Calculated properties

| crystal | system | functional | remark | result |
|---|---|---|---|---|
| COOH adsorbed on Ru(0001) precovered with 1.9 (EtCp) per nm² | 1.59 nm² cell | optB88-vdW//rev-vdW-DF2 | the same calculation in rev-vdW-DF2 missed its lab check on clean surfaces; the clean surface's cell may differ in width | change in adsorbate binding energy from the clean surface (positive = weakened, negative = strengthened) -0.03 eV |
| rocksalt magnesium monoxide | - | PBEsol (partly with r2SCAN force constants) | - | phonon f_max 20.7 THz; directionally averaged slow transverse sound velocity 5.58 km s⁻¹; directionally averaged fast transverse sound velocity 6.19 km s⁻¹; longitudinal speed of sound vL averaged over all directions 9.62 km s⁻¹ |